Crystal, Symmetry, System, Theory, Remark, Result
ordered MoSe1.5S0.5, P3m1, "Vac_Mo, site 1b at 1/3 2/3 0.49", r2SCAN+rVV10 with HSE06 band edges, -, "E_ZPL (electron capture, initial charge 0) 0.68 eV; E_rel (e⁻ capture at q = 0) 0.10 eV; average vibrational quantum for electron capture by a centre of charge 0 19 meV; lower bound on the HR factor for electron capture at charge 0 5.2; classical electron capture barrier ΔEb (initial charge 0) 0.88 eV; vertical emission energy for radiative electron capture by the 0 state 0.59 eV"
Ca3Ti2O7, Cmc21, "Ca–Ti exchange defect, charge: 0", r2SCAN meta-GGA, -, close anti-site pair energy 2.36 eV
dibarium titanate, P21/c, -, r2SCAN with HSE06 band edges, only lower bounds, p-type pinning energy E_pin(p) − E_VBM 1.13 eV; depth of the n-type pinning level below EC 0.32 eV
ZnO, P63mc, "Al migration by the vacancy mechanism, wurtzite, on Zn's site, paired with a vacancy of Zn, charge -1", HSE06 hybrid DFT, -, migration energy in the (0 0 1) plane 1.90 eV; peak energy of the highest guest-atom jump 1.90 eV
SrAl2Sb2O7, R32, "N_O, site 18f at -0.0 0.61 0.07", r2SCAN with HSE06 band edges, -, (+/0) charge transition level above the VBM 0.12 eV; (+/0) charge transition level below the CBM 4.26 eV; (0/-) charge transition level above the VBM 2.04 eV; (0/-) charge transition level below the CBM 2.33 eV
YSc3O6, P21/m, "interstitial H, in the growth that favours it most", r2SCAN with HSE06 band edges, -, formation energy (EF = Eg/2) 0.61 eV
CuAu2F8, P21/c, "neutral Vac_Cu, Cu-rich", r2SCAN meta-GGA, -, formation energy of the unrelaxed defect 5.73 eV; change in net magnetic moment 1 Bohr magnetons
LiSrBi (101), Pnma, "Bi-terminated, with 2 Sr beneath, from the bulk band edges", HSE06 hybrid DFT, -, CBM depth below vacuum 2.07 eV
Sr3Ga2O6, I4/mmm, "O_i, in the growth that favours it most", r2SCAN with HSE06 band edges, further charges may be stable, formation energy (EF = Eg/2) 0.35 eV
titanium(IV) sulfide, R-3m, "Nb_Ti, in the growth that favours it most", r2SCAN+rVV10 with HSE06 band edges, -, formation energy (EF = Eg/2) 0.39 eV
AgNbO(SeO3)2, Cmcm, "(310) surface, ending in OSe (out of O2Se) over 2 O, half a plane of Ag, Se, 2 O, O (out of O2Se) and Nb2O2", r2SCAN+rVV10, -, surface energy 0.41 J/m^2
Ba2SrO3, Immm, Li on Sr's site, r2SCAN with HSE06 band edges, -, number of unpaired electrons in the +1 charge state 0.00; number of unpaired electrons in the 0 charge state 1; number of unpaired electrons in the -1 charge state 0.00
ordered W0.75Mo0.25, P4/mmm, "neutral Vac_Mo, Mo-rich", r2SCAN meta-GGA, -, E_form 3.53 eV
CuAu3Te2 (0001), R-3m, "terminated by a half-occupied layer of Cu, with Te beneath, from the bulk band edges", HSE06 hybrid DFT, -, CBM depth below vacuum 3.85 eV
YIr3B2, P6/mmm, "(10-11) surface, ending in Ir over B", r2SCAN meta-GGA, -, electron work function 4.51 eV
Ga2TeSe2, I41md, "(101) surface, ending in half a plane of Ga over Te, from the bulk band edges", HSE06 hybrid DFT, -, CBM depth below vacuum 3.56 eV